DFT results

rev-vdW-DF2 predicts that AlH(CH3)2 adsorbed on Al-terminated γ-TiAl(110) precovered with 3.7 CH3CH(CH3)O per nm² (lateral cell area: 1.37 nm²) (remark: an adsorbed state may be short-lived; the search may have missed a lower arrangement of the layer) has a shortest Al_ads–Al_surf distance of 3.14 angstrom, a d(H_ads–Al_surf), shortest of 1.73 angstrom, a longest intra-adsorbate Al-C bond length of 1.99 angstrom and a length of the Al–H bond in the adsorbed state of 1.67 angstrom.
rev-vdW-DF2 gives Al(CH3CH(CH2)CH3)Cp adsorbed on Al-terminated NiAl(100) (remark: an adsorbate's ring lies on the surface, and has nearly left its metal; some starts fell apart, so it may be short-lived) a shortest Al_ads–Al_surf distance of 2.71 angstrom, a d(C_ads–Al_surf), shortest of 2.03 angstrom, a longest intra-adsorbate Al-C bond length of 2.03 angstrom and a longest C-C bond length in the adsorbate of 1.56 angstrom.
rev-vdW-DF2 predicts that AlH2(CH3) adsorbed on the (10-11) facet of Ni2Al3 with Al as the terminating layer has a shortest Al_ads–Al_surf distance of 2.68 angstrom, a d(H_ads–Al_surf), shortest of 1.67 angstrom, a length of the Al–C bond in the adsorbed state of 1.97 angstrom, a length of the C–H bond in the adsorbed state of 1.10 angstrom and a length of the Al–H bond in the adsorbed state of 1.96 angstrom.